{"formula": "HfMoN2", "sg": "P-6", "case": "Zr substituting for Hf (3-fold site), 16.7% Zr", "xc": "r2SCAN", "remark": "doubtful", "avg. dopant–NN distance (3 neighbors) [Å]": 2.121}
{"formula": "InCu3O2", "sg": "R-3m", "case": "Cl substituting for O, 1 in 8", "xc": "PBEsol", "avg. dopant–NN distance (3 neighbors) [Å]": 2.722, "relative change in volume per atom [%]": 1.240}
{"formula": "MoReS₃Se", "sg": "Pm", "case": "Cl_S (site 3 of 6), 8.33% Cl", "xc": "PBE+D3(BJ)", "avg. dopant–NN distance (3 neighbors) [Å]": 2.680}
{"formula": "omega-tungsten diboride", "case": "Cl_B (site 3 of 3), 4.17% Cl", "xc": "PBE", "avg. dopant–NN distance (3 neighbors) [Å]": 2.525, "relative change in volume per atom [%]": 16.18}
{"formula": "silver iodate (AgIO₃)", "sg": "P6₃", "case": "W_I, 16.7% W", "xc": "r2SCAN", "avg. dopant–NN distance (3 neighbors) [Å]": 1.777, "relative change in volume per atom [%]": -5.183}